{"compound": "NiRh₂Cu₆", "space_group": "P1̄", "method": "DFT-r2SCAN", "first-neighbor distance r(Cu–Cu) [Å]": 2.48, "NN Ni–Cu separation [Å]": 2.54, "first-neighbor distance r(Rh–Rh) [Å]": 2.55}
{"compound": "KC4O2F2", "space_group": "P2/c", "method": "DFT-r2SCAN", "NN C–O separation [Å]": 1.25, "NN C–F separation [Å]": 1.34, "first-neighbor distance r(C–C) [Å]": 1.38, "NN K–O separation [Å]": 2.70}
{"compound": "NiAu₂Zn₃", "space_group": "P4/mmm", "method": "DFT-r2SCAN", "NN Ni–Zn separation [Å]": 2.49, "NN Au–Zn separation [Å]": 2.72}
{"compound": "Ru4RhPt4", "space_group": "I4/mmm", "method": "DFT-r2SCAN", "first-neighbor distance r(Ru–Ru) [Å]": 2.54, "first-neighbor distance r(Pt–Pt) [Å]": 2.70, "NN Rh–Pt separation [Å]": 2.73}
{"compound": "In₇Bi", "space_group": "Fm3̄m", "method": "DFT-r2SCAN", "NN In–Bi separation [Å]": 3.38, "first-neighbor distance r(In–In) [Å]": 3.38}
{"compound": "ScZrAs₂", "space_group": "P4/mmm", "method": "DFT-r2SCAN", "NN Sc–As separation [Å]": 2.73, "NN Zr–As separation [Å]": 2.73}
{"compound": "La₂MnN₄", "space_group": "Pnma", "method": "DFT-r2SCAN", "NN Mn–N separation [Å]": 1.69, "NN La–N separation [Å]": 2.46}
{"compound": "InGaSeS", "space_group": "P3̄m1", "method": "r2SCAN+rVV10", "NN Ga–Se separation [Å]": 2.48, "NN In–S separation [Å]": 2.51}
{"compound": "NaLiCeS3", "space_group": "P21/m", "method": "DFT-r2SCAN", "NN Li–S separation [Å]": 2.58, "NN Ce–S separation [Å]": 2.59, "NN Na–S separation [Å]": 2.82}
{"compound": "SrPd₄P₆", "space_group": "C2/c", "method": "DFT-r2SCAN", "first-neighbor distance r(P–P) [Å]": 2.18, "NN Pd–P separation [Å]": 2.35, "NN Sr–Pd separation [Å]": 2.83}
{"compound": "Y₂AuGe₂", "space_group": "P4/mbm", "method": "DFT-r2SCAN", "first-neighbor distance r(Ge–Ge) [Å]": 2.54, "NN Au–Ge separation [Å]": 2.78, "NN Y–Ge separation [Å]": 2.91}
{"compound": "C₂₄H₃₀Cd₂N₂O₁₀", "space_group": "P1̄", "method": "r2SCAN+rVV10", "NN H–O separation [Å]": 0.98, "NN N–H separation [Å]": 1.03, "NN H–C separation [Å]": 1.08, "NN C–O separation [Å]": 1.26, "first-neighbor distance r(C–C) [Å]": 1.39, "NN Cd–O separation [Å]": 2.27}
{"compound": "CoAs₂O₄", "space_group": "P4₂/m", "method": "r2SCAN+U", "NN As–O separation [Å]": 1.73, "NN Co–O separation [Å]": 2.04}
{"compound": "Ba₃Ag₂In₃", "space_group": "C2/m", "method": "DFT-r2SCAN", "NN Ag–In separation [Å]": 2.81, "NN Ba–Ag separation [Å]": 3.24, "NN Ba–In separation [Å]": 3.63}
{"compound": "Y₄GeS₃", "space_group": "R3̄m", "method": "DFT-r2SCAN", "NN Y–S separation [Å]": 2.76, "NN Y–Ge separation [Å]": 2.82}
{"compound": "LiInVCl₆", "space_group": "P3̄1c", "method": "r2SCAN+U", "NN V–Cl separation [Å]": 2.50, "NN In–Cl separation [Å]": 2.53, "NN Li–Cl separation [Å]": 2.67}
{"compound": "KCaVBr₆", "space_group": "C2/c", "method": "r2SCAN+U+rVV10", "NN V–Br separation [Å]": 2.56, "NN Ca–Br separation [Å]": 2.87, "NN K–Br separation [Å]": 3.21}
{"compound": "Pd₄Sn₃Ge", "space_group": "Pm", "method": "DFT-r2SCAN", "NN Pd–Ge separation [Å]": 2.50, "NN Pd–Sn separation [Å]": 2.65}
{"compound": "Ca₅Bi₂", "space_group": "C2/c", "method": "r2SCAN+rVV10", "NN Ca–Bi separation [Å]": 3.17}
{"compound": "Mo₁₅N₁₆", "space_group": "Cm", "method": "DFT-r2SCAN", "NN Mo–N separation [Å]": 2.07}
{"compound": "BaS3", "space_group": "Aea2", "method": "r2SCAN+rVV10", "first-neighbor distance r(S–S) [Å]": 2.08, "NN Ba–S separation [Å]": 3.12}
{"compound": "Fr₂RbHg₂F₇", "space_group": "I4/mmm", "method": "DFT-r2SCAN", "NN Hg–F separation [Å]": 2.25, "NN Fr–F separation [Å]": 3.06, "NN Rb–F separation [Å]": 3.14}
{"compound": "N₂H₃I₃", "space_group": "P2₁/m", "method": "r2SCAN+rVV10", "NN N–H separation [Å]": 1.02, "NN N–I separation [Å]": 2.14}
{"compound": "ZrTaCo₄", "space_group": "F4̄3m", "method": "DFT-r2SCAN", "first-neighbor distance r(Co–Co) [Å]": 2.41, "NN Ta–Co separation [Å]": 2.84, "NN Zr–Co separation [Å]": 2.84}